We ran LAK on r²SCAN geometries on a Zn atom (bonded to 5 O; 2.96 Å from the defect) at interstitial H (charge +1; as a hydroxyl; nearest metals Zn at 2.3 Å, In at 2.5 Å, In at 2.6 Å, Ga at 2.8 Å and Zn at 3.0 Å) in amorphous InGaZnO4 (remark: such values missed their lab check; a learned potential made the glass) and found that its C_Q (e²qQ/h) of ⁶⁷Zn is -23.3 MHz.
We ran optB88-vdW//rev-vdW-DF2 on SiF2* → SiF* + F* on the Si-terminated Mo5Si3(110) surface (remark: the same calculation in rev-vdW-DF2 missed its lab check) and found that its forward activation barrier from the adsorbed reactant is 0.95 eV and its transition-state energy relative to the gas-phase reactant is -1.25 eV.
When the dissociative attachment of a free electron to HfCl2(NH2)2 (gas phase, products HfCl(NH2)2⁻ and Cl) is calculated with PBE0-D3(BJ)//ωB97X-D3(BJ) (remark: not checked against measurements), the thermochemical threshold at 0 K is 4.84 eV.
We ran a collision-limit estimate on PBE0-D3(BJ) on the gas-phase reaction HfPh(OMe)3 → Hf(OMe)3 + Ph (remark: not checked against measurements) and found that its upper-limit estimate of log10(k∞ / s⁻¹) at T = 200 °C is -18.4, its upper-limit estimate of log10(k∞ / s⁻¹) at T = 300 °C is -11.6 and its upper-limit estimate of log10(k∞ / s⁻¹) at T = 400 °C is -6.8.
When In on Si's site next to a vacancy of Si in diamond cubic Si (space group Fd-3m) (charge 0, spin 1/2, about C2h symmetry, nucleus: Si with 3 Si at 2.35 to 2.38 Å and 1 In at 2.86 Å, with the most spin, mean of 2 alike) is calculated with hybrid DFT (HSE06) (remark: sensitive to the k-mesh; the isotropic part lacks core polarization), the ²⁹Si a_iso is -187 MHz and the silicon-29 dipolar hyperfine coupling constant (A∥ − A_iso)/2 is -23.1 MHz.
We ran DFT-PBEsol on migration of the Al(B)–V(B) pair in BN (space group F-43m, no. 216) (path: the lowest for long-range travel, charge -3) (remark: a rival form or path lies close; not checked against measurements) and found that its minimum eigenvalue of ΔPij = Pij(saddle) − ⟨Pij(ground state)⟩, averaged over orientations, P being the elastic dipole tensor (positive for expansion) is -7.9 eV, its middle principal value of the elastic dipole difference between the transition state and the orientational average of the ground state, positive for expansion is -4.4 eV and its largest principal value of the saddle-point elastic dipole tensor relative to the orientationally averaged ground-state dipole tensor (positive for lattice expansion) is 14.3 eV.
We ran r²SCAN+rVV10 on polar orthorhombic (Pca21) HfO2 with Be on 3.12% of the cation sites and compensating vacancies on 1.56% of the O sites ((111) film at +2% biaxial strain, one quasi-random Hf31BeO63 cell) and found that its Be effective coordination number is 3.0, its average length of bonds to Be is 1.563 Å, its Hf effective coordination number is 6.5, its average length of bonds to Hf is 2.132 Å, its O effective coordination number is 3.2 and its average length of bonds to O is 2.108 Å.
We ran ωB97X-D3(BJ) on an intermediate complex in the ligand exchange CuI + Al(CH3)3 → Cu(CH3) + Al(CH3)2I in the gas phase (singlet, with both the old and the new bonds) and found that its scissile Cu–I bond distance is 2.44 Å, its Mayer bond order (MBO) of the Cu–I bond cleaved during the reaction is 0.78, its scissile Al–C bond distance is 2.24 Å, its Mayer bond order (MBO) of the Al–C bond cleaved during the reaction is 0.49, its Cu–C separation for the bond created by the reaction is 2.01 Å and its Cu–C Mayer BO (bond made in the reaction) is 0.67.
When the insertion reaction ZnCl2 + SiH2 → Zn(SiH2Cl)Cl in the gas phase is calculated with r²SCAN-D4//ωB97X-D3(BJ), the ΔH of reaction at 298 K is -248.3 kJ/mol.
When an N atom (bonded to H, N and C) of intact adsorbed benzotriazole on dried amorphous SiO2, with strained, exposed Si and 1.4 free OH per nm² (coverage 0.69 per nm²) is calculated with r²SCAN+rVV10 (remark: one small patch, and a learned potential made the glass; the surface is metastable, as it has a lower form), the bonded N–H distance is 1.01 Å, the d_N-N is 1.33 Å, the bonded N–C distance is 1.37 Å and the height h above the top non-H atom of the adsorbate-free slab is 1.9 Å.
We ran transition-state theory with Eckart tunneling on CCSD(T)//ωB97X-D3(BJ) on the gas-phase addition reaction of MoO2Br2 with H2 giving MoH(O)(OH)Br2 (remark: not checked against measurements; may be far slower at low pressure; its basis overbinds saddles with such heavy atoms, so the barrier is probably too low) and found that its log10(k∞/cm³ molecule⁻¹ s⁻¹) at 100 °C is -36.1, its log10(k∞/cm³ molecule⁻¹ s⁻¹) at 200 °C is -31.3, its log10(k∞/cm³ molecule⁻¹ s⁻¹) at 300 °C is -28.0 and its log10(k∞/cm³ molecule⁻¹ s⁻¹) at 400 °C is -25.6.
We ran B3LYP-D4/C-PCM on the transition state in the aqueous cleavage of the V-O bond of VO(OH)2-OVO(OH)2 (a cluster model of V2O5) by water (3 further explicit waters, in pure water, hydrolysis; at this point: V-O breaks) and found that its internuclear distance of the scissile V–O bond to the leaving group is 2.559 Å and its imaginary frequency magnitude is 89 cm⁻¹.
We ran HSE06 at r²SCAN's lattice on interstitial H next to interstitial O in monoclinic ZrO2 (space group P21/c) (charge +1, at a 3-fold site of O, C1 symmetry) and found that its H-O bond distance at the defect site is 0.971 Å, its H...O separation between the hydrogen of the defect and the closest acceptor it points towards is 1.895 Å and its d(O–O) at the defect is 1.452 Å.
When CH2CCH(ads) → CH2C(ads) + CH(ads) on Co(0001) is calculated with RPBE//rev-vdW-DF2, the forward activation barrier from the adsorbed reactant is 1.09 eV.
We ran DFT (r2SCAN) on an O atom (bonded to 4 In; 3.39 Å from the defect) at interstitial H (charge -1; as a hydroxyl; nearest metals In at 2.6 Å, In at 2.6 Å, In at 2.6 Å, In at 2.8 Å and In at 3.1 Å) in non-crystalline In-Ga oxide of metal composition In:Ga = 3:1 (remark: such values missed their lab check; a learned potential made the glass; it may ionize in a larger cell; metals trap two of the electrons, and in HSE06 such forms are almost never as stable as charge +1; includes a lasting rearrangement of the glass) and found that its ¹⁷O quadrupolar coupling constant C_Q is -3.58 MHz and its ηQ is 0.52.
When 2H-WSe2 (space group P63/mmc) with Ta replacing 4.17% of the W atoms (6.7×10²⁰ cm⁻³) (bulk layered crystal, periodic array of neutral dopants, at the undoped r2SCAN+rVV10 lattice, no spin-orbit coupling) is calculated with r²SCAN on r²SCAN+rVV10 geometries (remark: not checked against measurements), the VBM shift upon doping, with host-core alignment is 0.069 eV, the remaining spectral weight at the top of the valence band is 96 %, the VBM weight on Ta is 3.5 %, the EC(doped) − EC(undoped) with the host cores aligned is 0.035 eV, the spectral weight retained by the conduction band edge is 98 % and the Ta contribution to the conduction band minimum is 0.5 %.
When H migration by the interstitial mechanism in HfO2 (space group Pca21) (path: the lowest for long-range travel along one line, charge +1) is calculated with DD-r²SCAN (remark: a rival form or path lies close; not checked against measurements), the minimum eigenvalue of ΔPij = Pij(saddle) − ⟨Pij(ground state)⟩, averaged over orientations, P being the elastic dipole tensor (positive for expansion) is -2.0 eV, the middle principal value of the elastic dipole difference between the transition state and the orientational average of the ground state, positive for expansion is -1.7 eV and the largest principal value of the saddle-point elastic dipole tensor relative to the orientationally averaged ground-state dipole tensor (positive for lattice expansion) is 5.5 eV.
When the reaction 1/2 Cl2(g) → Cl(surface) on initially bare Al(111), after adsorbing 14.5 Cl per nm² (0.83 nm² cell) is calculated with RPBE//r²SCAN+rVV10 (remark: r2SCAN+rVV10 missed its lab check; a rebuilt layer, which a real surface needn't reach), the integral reaction energy at this coverage, averaged from zero coverage is -1.85 eV and the mean ΔE_rxn from 10.9 nm⁻² up to this coverage is -1.78 eV.
We ran scalar-relativistic r²SCAN on the isolated neutral K–Fe diatomic system (lowest electronic state found) and found that its energy of the next electron configuration found above the lowest at 2.4 Å separation is 0.10 eV.
We ran r²SCAN-D4/SMD//B3LYP-D4 with 12 explicit outer waters on the reaction [TeO(OH)5]⁻ + C2H4O2 ⇌ [TeO(C2H3O2)(OH)4]⁻ + H2O in aqueous solution (ligand, in any protonation state: acetate) (remark: not checked against measurements, and ωB97M-V/SMD's mean absolute error on binding constants is 1.8 log units) and found that its common logarithm of the reaction equilibrium constant at 25 °C is -0.9.
When gaseous Ir(MeCp)2 (name: bis(methylcyclopentadienyl)iridium) is calculated with ωB97M-V//ωB97X-D3(BJ), the carbon 2p content of the orbital vacated by vertical electron removal is 52 %, the iridium 5d content of the orbital vacated by vertical electron removal is 44 % and the r_rms of the orbital vacated on vertical ionisation is 2.1 Å.
When the gas-phase ion-pair formation e⁻ + HfCl4(NCMe) → HfCl4⁻ + MeCN⁺ + e⁻ (NCMe: acetonitrile) is calculated with ωB97M-V//ωB97X-D3(BJ) (remark: not checked against measurements), the thermochemical threshold at 0 K is 11.43 eV.
We ran a mean-field microkinetic model on RPBE//rev-vdW-DF2 (worse than guessing on published processes) on thermal ALD of Al3Ti on Al-terminated Al3Ti(110) from Ti(CH3CH(CH3)O)4, then Al(N(CH3)2)3, then H2 (doses: 10 Pa for 2 s then 100 Pa for 10 s then 100 Pa for 10 s, with 5 s purges) (remark: this model missed its lab check; the model has no sink for the precursor's carbon, so any that stays limits growth; saturation is unsure, as dense layers rebuild the surface; no growth of Al3Ti; that may be false, as this functional puts deposition too far uphill) and found that its net growth per cycle of aluminum at a deposition temperature of 200 °C is 0.00 atoms/nm², its net growth per cycle of titanium at a deposition temperature of 200 °C is 0.00 atoms/nm², its net growth per cycle of aluminum at a deposition temperature of 300 °C is 0.00 atoms/nm² and its net growth per cycle of titanium at a deposition temperature of 300 °C is 0.00 atoms/nm².
We ran scalar-relativistic r²SCAN on an isolated pair of neutral Mg and I atoms (lowest electronic state found, spin-unrestricted) and found that its ⟨S**2⟩ at r = 0.5 Å is 3.77, its ⟨S**2⟩ at r = 0.6 Å is 0.76, its ⟨S**2⟩ at r = 0.7 Å is 0.75, its ⟨S**2⟩ at r = 0.8 Å is 0.75, its ⟨S**2⟩ at r = 0.9 Å is 0.75 and its ⟨S**2⟩ at r = 1 Å is 0.75.